Relaxed structures from a DFT study of CuH adsorbed on Al/Cu-terminated η2-CuAl(001) (axes b < c < a)

They can include metastable forms and reference structures, such as a clean host or a free molecule. Learned potentials proposed many of the starting structures, and made any amorphous part.

A slab (Al60Cu56H), relaxed in rev-vdW-DF2 with the first 80 atoms held:
117
Lattice="11.861 0 0 -5.7262 10.3872 0 0 0 27.5" pbc="T T F"
Al 3.222 1.439 6
Cu 5.719 1.651 6.026
Al -0.295 3.516 6
Cu 2.202 3.728 6.026
Al 8.048 5.594 6
Cu -1.315 5.806 6.026
Al 4.531 7.671 6
Cu 7.028 7.883 6.026
Al 1.013 9.749 6
Cu 3.511 9.961 6.026
Al 8.217 1.863 6.053
Al 4.699 3.94 6.053
Al 1.182 6.018 6.053
Al -2.335 8.095 6.053
Al 6.008 10.173 6.053
Cu 1.074 1.818 7.314
Cu 9.417 3.895 7.314
Cu 5.9 5.973 7.314
Cu 2.382 8.05 7.314
Cu -1.135 10.128 7.314
Cu 10.333 1.429 7.399
Cu 6.815 3.507 7.399
Cu 3.298 5.584 7.399
Cu -0.219 7.662 7.399
Cu -3.737 9.739 7.399
Al 5.745 1.694 8.638
Al 2.228 3.772 8.638
Al -1.29 5.849 8.638
Al 7.054 7.926 8.638
Al 3.536 10.004 8.638
Al 2.954 0.985 8.86
Al -0.563 3.063 8.86
Al 7.78 5.14 8.86
Al 4.263 7.217 8.86
Al 0.745 9.295 8.86
Al 0.163 0.276 9.083
Al 8.507 2.353 9.083
Al 4.989 4.431 9.083
Al 1.472 6.508 9.083
Al -2.046 8.586 9.083
Cu 7.436 0.541 10.321
Cu 3.919 2.618 10.321
Cu 0.401 4.696 10.321
Cu -3.116 6.773 10.321
Cu 5.227 8.851 10.321
Cu 4.834 0.152 10.406
Cu 1.317 2.229 10.406
Cu -2.201 4.307 10.406
Cu 6.143 6.384 10.406
Cu 2.625 8.462 10.406
Al 9.552 0.107 11.668
Cu 0.189 0.319 11.694
Al 2.686 0.531 11.72
Al 6.035 2.185 11.668
Cu 8.532 2.397 11.694
Al -0.832 2.608 11.72
Al 2.517 4.262 11.668
Cu 5.015 4.474 11.694
Al 7.512 4.686 11.72
Al -1 6.34 11.668
Cu 1.497 6.551 11.694
Al 3.995 6.763 11.72
Al -4.518 8.417 11.668
Cu -2.02 8.629 11.694
Al 0.477 8.841 11.72
Cu 7.404 0.486 12.982
Cu 3.886 2.564 12.982
Cu 0.369 4.641 12.982
Cu -3.148 6.718 12.982
Cu 5.195 8.796 12.982
Cu 4.802 0.097 13.067
Cu 1.284 2.175 13.067
Cu -2.233 4.252 13.067
Cu 6.111 6.33 13.067
Cu 2.593 8.407 13.067
Al 0.214 0.362 14.305
Al 8.557 2.44 14.305
Al 5.04 4.517 14.305
Al 1.523 6.595 14.305
Al -1.995 8.672 14.305
Al 5.782 1.762 14.526
Al 2.265 3.835 14.543
Al -1.248 5.914 14.526
Al 7.103 7.953 14.563
Al 3.536 10.059 14.563
Al -0.534 3.11 14.75
Al 7.822 5.168 14.742
Al 0.749 9.345 14.742
Al 2.982 1.034 14.75
Al 4.289 7.262 14.779
Cu 5.454 9.234 15.981
Cu 10.295 1.269 16.076
Cu 6.732 3.363 16.067
Cu 3.221 5.454 16.096
Cu -0.305 7.519 16.068
Cu -3.859 9.629 16.076
Cu 7.697 0.981 16.177
Cu 4.169 3.063 16.179
Cu 0.67 5.13 16.179
Cu -2.857 7.214 16.177
Al 8.94 3.048 17.114
Al 5.431 5.17 17.112
Al 1.906 7.252 17.112
Al -1.646 9.3 17.114
Cu 3.032 1.135 17.246
Cu -0.469 3.203 17.246
Cu 7.882 5.285 17.24
Cu 0.823 9.454 17.24
Al 5.504 1.307 17.294
Al 1.967 3.331 17.294
Al -1.513 5.451 17.293
Cu 4.368 7.395 17.338
Al 6.884 7.555 17.422
Al 3.293 9.675 17.422
Al 0.523 0.886 17.506
Cu 5.499 9.311 18.484
H 0.131 0.221 19.099

A slab (Al60Cu56H), relaxed in rev-vdW-DF2 with the first 80 atoms held:
117
Lattice="11.861 0 0 -5.7262 10.3872 0 0 0 27.5" pbc="T T F"
Al 3.222 1.439 6
Cu 5.719 1.651 6.026
Al -0.295 3.516 6
Cu 2.202 3.728 6.026
Al 8.048 5.594 6
Cu -1.315 5.806 6.026
Al 4.531 7.671 6
Cu 7.028 7.883 6.026
Al 1.013 9.749 6
Cu 3.511 9.961 6.026
Al 8.217 1.863 6.053
Al 4.699 3.94 6.053
Al 1.182 6.018 6.053
Al -2.335 8.095 6.053
Al 6.008 10.173 6.053
Cu 1.074 1.818 7.314
Cu 9.417 3.895 7.314
Cu 5.9 5.973 7.314
Cu 2.382 8.05 7.314
Cu -1.135 10.128 7.314
Cu 10.333 1.429 7.399
Cu 6.815 3.507 7.399
Cu 3.298 5.584 7.399
Cu -0.219 7.662 7.399
Cu -3.737 9.739 7.399
Al 5.745 1.694 8.638
Al 2.228 3.772 8.638
Al -1.29 5.849 8.638
Al 7.054 7.926 8.638
Al 3.536 10.004 8.638
Al 2.954 0.985 8.86
Al -0.563 3.063 8.86
Al 7.78 5.14 8.86
Al 4.263 7.217 8.86
Al 0.745 9.295 8.86
Al 0.163 0.276 9.083
Al 8.507 2.353 9.083
Al 4.989 4.431 9.083
Al 1.472 6.508 9.083
Al -2.046 8.586 9.083
Cu 7.436 0.541 10.321
Cu 3.919 2.618 10.321
Cu 0.401 4.696 10.321
Cu -3.116 6.773 10.321
Cu 5.227 8.851 10.321
Cu 4.834 0.152 10.406
Cu 1.317 2.229 10.406
Cu -2.201 4.307 10.406
Cu 6.143 6.384 10.406
Cu 2.625 8.462 10.406
Al 9.552 0.107 11.668
Cu 0.189 0.319 11.694
Al 2.686 0.531 11.72
Al 6.035 2.185 11.668
Cu 8.532 2.397 11.694
Al -0.832 2.608 11.72
Al 2.517 4.262 11.668
Cu 5.015 4.474 11.694
Al 7.512 4.686 11.72
Al -1 6.34 11.668
Cu 1.497 6.551 11.694
Al 3.995 6.763 11.72
Al -4.518 8.417 11.668
Cu -2.02 8.629 11.694
Al 0.477 8.841 11.72
Cu 7.404 0.486 12.982
Cu 3.886 2.564 12.982
Cu 0.369 4.641 12.982
Cu -3.148 6.718 12.982
Cu 5.195 8.796 12.982
Cu 4.802 0.097 13.067
Cu 1.284 2.175 13.067
Cu -2.233 4.252 13.067
Cu 6.111 6.33 13.067
Cu 2.593 8.407 13.067
Al 0.214 0.362 14.305
Al 8.557 2.44 14.305
Al 5.04 4.517 14.305
Al 1.523 6.595 14.305
Al -1.995 8.672 14.305
Al 5.79 1.762 14.531
Al 2.27 3.844 14.523
Al -1.253 5.921 14.529
Al 7.106 7.947 14.566
Al 3.536 10.041 14.585
Al -0.513 3.114 14.749
Al 7.832 5.16 14.739
Al 4.263 7.246 14.732
Al 0.739 9.352 14.745
Al 2.973 1.046 14.758
Cu 10.279 1.304 16.008
Cu 5.464 9.217 15.994
Cu -3.846 9.622 16.04
Cu 6.728 3.368 16.072
Cu 3.218 5.437 16.076
Cu -0.296 7.522 16.069
Cu 7.718 0.98 16.214
Cu 4.169 3.051 16.181
Cu 0.66 5.129 16.174
Cu -2.863 7.226 16.203
Al 8.934 3.056 17.117
Al 5.425 5.169 17.142
Al 1.913 7.247 17.108
Al -1.634 9.3 17.11
Cu -0.478 3.197 17.249
Cu 7.882 5.289 17.24
Cu 4.352 7.364 17.238
Cu 3.009 1.12 17.262
Al 5.503 1.3 17.297
Al 1.958 3.323 17.265
Al -1.514 5.462 17.306
Cu 0.855 9.455 17.252
Al 0.472 0.859 17.422
Al 6.906 7.56 17.527
Al 3.37 9.687 17.48
Cu 5.525 9.276 18.539
H 6.864 8.423 19.048
